Crystal & Case & Functional & Remark & Result \\
\hline
low-cristobalite SiO$_{2}$(101) (single-silanol coverage: 4.9 nm⁻²) & band of the bend of CH bonded to two C and Ru (mixed with the C-C stretch of CH bonded to two C and Ru; the highest in wavenumber of 5 such; 2 modes per cell) at the reacting site before the step O-Ru(C5H5)* + H2O → O-Ru(OH)* + CpH (earlier: RuCp2 binds at O-H and loses Cp as CpH), lateral cell size 1.6 nm² & rev-vdW-DF2 & such values missed their lab check in r2SCAN+rVV10 & harmonic wavenumber (intensity-weighted mean) 1378 cm-1 \\
reconstructed m-HfO$_{2}$(001) (initially bare) with 5.7 per nm² of O→2 F substitutions & recoil ejection of F from the surface, T = 0 K, cell area A = 1.06 nm², E$_{recoil}$ = 8.017 eV, outward and ⊥ surface, outermost F bound to 1 surface Hf, single trajectory & r2SCAN molecular dynamics & the fragment may still share charge with the slab where its flight was stopped & greatest force pulling the F back 3.73 eV/Å; rise of the F at the greatest force 0.54 Å; angle of its flight from the normal (as the F comes clear) 11 degrees; kinetic energy of its lateral motion (as the F comes clear) 0.07 eV; kinetic energy of the slab (as the F comes clear) 0.24 eV; largest displacement in the slab (as the F comes clear) 0.25 Å \\